Calculated properties

(100) ordered In0.6Ga0.4Sb surface (space group C2, No. 5), 10.1 Å film / PBEsol / mean nearest-neighbour (NN) spacing: 2.780 angstrom / slab thickness between the outermost nuclei: 8.983 angstrom / smallest interatomic separation: 2.681 angstrom
CoTi, thin film exposing the (110) face, about 8 Å thick, with Ga for the outermost Ti / PBEsol / mean nearest-neighbour (NN) spacing: 2.434 angstrom / vertical distance between the top and bottom atoms: 6.142 angstrom / substituent–host nearest-neighbor distance in the film: 2.543 angstrom
NiPt (space group R-3m), (11-20) surface, 5.4 Å film / PBEsol / mean nearest-neighbour (NN) spacing: 2.493 angstrom / slab thickness between the outermost nuclei: 3.951 angstrom / smallest interatomic separation: 2.461 angstrom
(010) TaTi surface (space group Cmmm, No. 65), 13.9 Å film / PBE / mean nearest-neighbour (NN) spacing: 2.759 angstrom / slab thickness between the outermost nuclei: 11.52 angstrom / smallest interatomic separation: 2.725 angstrom